Computed values

Compound; Case; Method; Remark; Result
reaction Al(C2H5)(hfac)* → Al(C2H5)* + hfac* on Al/Cu-terminated θ-CuAl2(101); hfac: hexafluoroacetylacetonate; r2SCAN+rVV10//rev-vdW-DF2; "this method puts whole depositions too far uphill; the surface itself rearranges"; reaction energy E_rxn, non-interacting separate adsorbates 0.82 eV
dimer-reconstructed Si(100)-(2×1) surface with each dimer atom capped by one F; "etch step F(g) → F (on its neighbour Si), with the surface's Si-Si parted (the first reaction of F• near the C-Si back bond of (*Si)2CF2; once the site has reacted with 1 F2; C in place of the reacting Si atom), 1.18 nm² cell"; r2SCAN+rVV10; "not checked against measurements; the path was followed in a higher electronic state"; ΔE_rxn (separated reactants → product) -3.35 eV
Si0.5Ge0.5(100)-2×1 with one Cl saturating the dangling bond of each dimer atom; "etch step (*Ge)GeCl3 + HCl(g) → *GeH + GeCl4(g) (HCl breaking the last Ge-Ge back bond; once the site has reacted with 2 Cl2), at the Ge that starts bonded to Cl at 2.17, Cl at 2.17, Cl at 2.18 and Ge at 2.57 Å, whose 2.57 Å bond breaks, 1.22 nm² cell"; HSE06-D3(BJ)//r2SCAN+rVV10 with a ωB97M-V cluster correction; "not checked against measurements; includes the strain of a crowded layer; may include the relief of strain in an etched pit; one random arrangement of the alloy"; "relative energy of the separated products (separated reactants = 0) -1.52 eV; reaction energy from separated reactants to adsorbed products -1.88 eV; desorption energy of the gas-phase product 0.36 eV"
the reaction CoCp2* + H* → Co(Cp)* + CpH* on Co(0001); -; rev-vdW-DF2; this method puts whole depositions too far uphill; reaction energy E_rxn, non-interacting separate adsorbates -0.97 eV
the reaction Ta((CH3)3CN)(N(CH3)2)2(NH)* → Ta((CH3)3CN)(N(CH3)2)(NH)* + N(CH3)2* on N-terminated ε-TaN(10-11); -; r2SCAN+rVV10//rev-vdW-DF2; this method puts whole depositions too far uphill; reaction energy E_rxn, non-interacting separate adsorbates -1.35 eV
a-SiO2 with a free-OH surface coverage of 1.4 groups/nm²; etch step (*O)3Si(OH) + HF(g) + NH3(g) → (*O)3SiF + H2O(g) + NH3(g) (HF replacing OH, with NH3 as the proton's relay), at the Si that starts bonded to O at 1.62, O at 1.64, O at 1.64 and O at 1.66 Å, whose 1.62 Å bond breaks, 1.45 nm² cell; r2SCAN+rVV10; "not checked against measurements; one patch of a glass that a learned potential made; one site of one small amorphous model; other bonds change too; the surface is metastable, as it has a lower form"; relative energy of the separated products (separated reactants = 0) -0.42 eV
Ge(001)-(2×1), bare except at the reaction site; "reaction GeH2* → GeH* + H* (decomposition of an adsorbed fragment; the group's H moves to a surface Ge atom that is bonded to its site) bridging neighbouring atoms of two dimers in one row (Ge and Ge), 2.56 nm² cell"; rev-vdW-DF2//r2SCAN+rVV10; "not checked against measurements; the surface rearranged as it relaxed"; reaction energy for forming the product at the most favorable site found -0.62 eV
the reaction TiCp2* + H* → Ti(Cp)* + CpH* on Si-terminated TiSi(210) (axes b < c < a); -; rev-vdW-DF2; "this method puts whole depositions too far uphill; the surface itself rearranges"; reaction energy E_rxn, non-interacting separate adsorbates 0.48 eV